Substitutional C on the Bi site (C_Bi) in Zr2Pt2GaBi in I-42d (Δμ at the growth limit of lowest defect ΔH_f) was studied in r²SCAN with HSE06 band edges, where its defect formation energy with E_F halfway between the VBM and CBM equals 5.23 eV.